N/Ru(101̄0) with 6.5 N atoms nm⁻² adsorbed on the originally clean surface, 0.92 nm² cell
functional: r2SCAN+rVV10
remark: from a provisional projection; r2SCAN+rVV10's magnetism here may be an artefact
baseline mean ICOHP per surviving Ru–Ru back bond, prior to modification, surface Ru that goes on to bond 1 added N: -1.59 eV
mean ICOHP of remaining ruthenium–ruthenium back bonds after the modification at surface Ru attached to 1 added N: -1.41 eV